We ran r2SCAN+rVV10 on the reaction O-H* + O-Ta(OEt)4* → (O)2Ta(OEt)3* + EtOH (later ligand exchange; following O-H* + Ta(OEt)5 → O-Ta(OEt)4* + EtOH; the grafted Ta is bonded to one O and one OH of the surface) on SiO2 (amorphous, OH coverage 4.1 nm⁻²) (1.45 nm² supercell) (remark: one patch of a glass that a learned potential made) and found that its E_HOMO − E_vac of the slab before the reaction step is -6.49 eV, its pre-reaction slab LUMO (vs. vacuum) is -1.56 eV and its transition-state shift in the cell's outward dipole with respect to the surface before the reaction step is 0.08 e Å.